Simulation summary

When monoclinic Th4Ge3N2 [#12] is calculated with DFT-r2SCAN, the wavelength of the dip in reflectivity is 510 nm and the R at the reflectance dip is 38 %. We ran DFT-r2SCAN on hexagonal NiGa2Al6 [#189] and found that its wavelength of the dip in reflectivity is 510 nm and its R at the reflectance dip is 69 %. We ran DFT-r2SCAN on tetragonal Rh2In2Ga [#127] and found that its wavelength of the dip in reflectivity is 400 nm and its R at the reflectance dip is 36 %. We ran DFT-r2SCAN on Sc3RhGa3Si2 [P-62m] and found that its wavelength of the dip in reflectivity is 520 nm and its R at the reflectance dip is 45 %. We ran DFT-r2SCAN on tetragonal CaGa2Al6 [#123] and found that its wavelength of the dip in reflectivity is 700 nm and its R at the reflectance dip is 70 %. When B2 Mg0.5Hg0.5 is calculated with DFT-r2SCAN, the wavelength of the dip in reflectivity is 430 nm and the R at the reflectance dip is 59 %. When SrCoNi2 [R-3m] is calculated with DFT-r2SCAN, the wavelength of the dip in reflectivity is 510 nm and the R at the reflectance dip is 49 %. When tetragonal Ca2Ag3ZnSn4 [#115] is calculated with DFT-r2SCAN, the wavelength of the dip in reflectivity is 560 nm and the R at the reflectance dip is 48 %. We ran DFT-r2SCAN on tetragonal LaRhSi [#129] and found that its wavelength of the dip in reflectivity is 560 nm and its R at the reflectance dip is 44 %. We ran DFT-r2SCAN on Ag5As [Amm2] and found that its wavelength of the dip in reflectivity is 720 nm and its R at the reflectance dip is 69 %. We ran DFT-r2SCAN on TaNi3Pd2 [Cmmm] and found that its wavelength of the dip in reflectivity is 580 nm and its R at the reflectance dip is 59 %. When tetragonal CaAu2Ge2 [#139] is calculated with DFT-r2SCAN, the wavelength of the dip in reflectivity is 630 nm and the R at the reflectance dip is 40 %. We ran DFT-r2SCAN on tetragonal ordered Ta0.8Nb0.2Rh [#123] and found that its wavelength of the dip in reflectivity is 740 nm and its R at the reflectance dip is 50 %. We ran DFT-r2SCAN on trigonal La3Cu2Au [#164] and found that its wavelength of the dip in reflectivity is 690 nm and its R at the reflectance dip is 52 %. When tetragonal Ba2Pd3CuSb4 [#115] is calculated with DFT-r2SCAN, the wavelength of the dip in reflectivity is 510 nm and the R at the reflectance dip is 26 %. When Ca2PdBi2 [C2/m] is calculated with r²SCAN+rVV10, the wavelength of the dip in reflectivity is 570 nm and the R at the reflectance dip is 37 %.